compound, symmetry, method, result
CsAgPb2Cl6, P1, r²SCAN+rVV10, average Bader volume per Cs atom 39.1 Å3; average Bader volume per Ag atom 23.0 Å3; average Bader volume per Pb atom 24.6 Å3; average Bader volume per Cl atom 32.6 Å3
C10H12AgN3O6, P-1, r²SCAN+rVV10, average Bader volume per Ag atom 21.1 Å3; average Bader volume per C atom 9.7 Å3; average Bader volume per O atom 16.5 Å3; average Bader volume per N atom 10.1 Å3; average Bader volume per H atom 4.6 Å3
CaCoRuSi2, I-4m2, r2SCAN meta-GGA, average Bader volume per Ca atom 12.6 Å3; average Bader volume per Co atom 14.5 Å3; average Bader volume per Ru atom 20.9 Å3; average Bader volume per Si atom 15.7 Å3
Mg5Rh2, R-3m, r2SCAN meta-GGA, average Bader volume per Mg atom 6.7 Å3; average Bader volume per Rh atom 43.6 Å3
caesium tetraiodoferrate(III), Ccce, r²SCAN+U+rVV10, average Bader volume per Cs atom 40.8 Å3; average Bader volume per Fe atom 14.2 Å3; average Bader volume per I atom 54.8 Å3
TiRhIrPt, Pmmm, r2SCAN meta-GGA, average Bader volume per Ti atom 8.6 Å3; average Bader volume per Rh atom 14.7 Å3; average Bader volume per Ir atom 17.0 Å3; average Bader volume per Pt atom 17.1 Å3
CaSeBr, C2/m, r²SCAN+rVV10, average Bader volume per Ca atom 13.5 Å3; average Bader volume per Se atom 33.3 Å3; average Bader volume per Br atom 34.5 Å3
Ba2Ga4AlGe3, P-4m2, r2SCAN meta-GGA, average Bader volume per Ba atom 26.2 Å3; average Bader volume per Ga atom 21.5 Å3; average Bader volume per Al atom 17.2 Å3; average Bader volume per Ge atom 24.7 Å3
Sc2Pt9Zn, P4/mmm, r2SCAN meta-GGA, average Bader volume per Sc atom 9.0 Å3; average Bader volume per Pt atom 17.5 Å3; average Bader volume per Zn atom 9.9 Å3
BaAg2Sb2, P4/nmm, r²SCAN+rVV10, average Bader volume per Ba atom 27.7 Å3; average Bader volume per Ag atom 22.5 Å3; average Bader volume per Sb atom 30.7 Å3
Hf2NbZn3, P4/mmm, r2SCAN meta-GGA, average Bader volume per Hf atom 16.2 Å3; average Bader volume per Nb atom 17.3 Å3; average Bader volume per Zn atom 17.7 Å3
Pd2Pt3B2, C2/m, r2SCAN meta-GGA, average Bader volume per Pd atom 14.9 Å3; average Bader volume per Pt atom 16.4 Å3; average Bader volume per B atom 6.0 Å3
MgNi10P3, Fm-3m, r2SCAN meta-GGA, average Bader volume per Mg atom 5.6 Å3; average Bader volume per Ni atom 12.2 Å3; average Bader volume per P atom 12.4 Å3
AgOsOCl4, P-1, r²SCAN+rVV10, average Bader volume per Ag atom 18.4 Å3; average Bader volume per Os atom 12.4 Å3; average Bader volume per O atom 11.6 Å3; average Bader volume per Cl atom 27.3 Å3
Li2CaUSe4, P2/m, r2SCAN meta-GGA, average Bader volume per Li atom 4.2 Å3; average Bader volume per Ca atom 13.5 Å3; average Bader volume per U atom 20.7 Å3; average Bader volume per Se atom 37.0 Å3
FeCo2Al4, I4/mmm, r2SCAN meta-GGA, average Bader volume per Fe atom 21.8 Å3; average Bader volume per Co atom 20.4 Å3; average Bader volume per Al atom 7.2 Å3
Sc7CCl12, R3, r2SCAN meta-GGA, average Bader volume per Sc atom 10.8 Å3; average Bader volume per C atom 18.9 Å3; average Bader volume per Cl atom 28.0 Å3
CaPd3Pt2, P6/mmm, r2SCAN meta-GGA, average Bader volume per Ca atom 13.4 Å3; average Bader volume per Pd atom 18.1 Å3; average Bader volume per Pt atom 20.1 Å3
LaRh2B2C, I4/mmm, r2SCAN meta-GGA, average Bader volume per La atom 18.7 Å3; average Bader volume per Rh atom 16.5 Å3; average Bader volume per B atom 5.7 Å3; average Bader volume per C atom 14.6 Å3
BaV10O17, C2/c, r²SCAN+U, average Bader volume per Ba atom 22.8 Å3; average Bader volume per V atom 7.7 Å3; average Bader volume per O atom 12.0 Å3
Mg2In3VS8, R-3m, r2SCAN meta-GGA, average Bader volume per Mg atom 6.7 Å3; average Bader volume per In atom 14.8 Å3; average Bader volume per V atom 10.2 Å3; average Bader volume per S atom 29.5 Å3
MgIn2Sn2, P4/mbm, r2SCAN meta-GGA, average Bader volume per Mg atom 10.2 Å3; average Bader volume per In atom 28.8 Å3; average Bader volume per Sn atom 33.8 Å3
Zr4CoCu3, Pmm2, r2SCAN meta-GGA, average Bader volume per Zr atom 15.7 Å3; average Bader volume per Co atom 19.0 Å3; average Bader volume per Cu atom 18.8 Å3
Rb3K2AgF6, C2/m, r2SCAN meta-GGA, average Bader volume per Rb atom 25.0 Å3; average Bader volume per K atom 19.2 Å3; average Bader volume per Ag atom 21.7 Å3; average Bader volume per F atom 16.7 Å3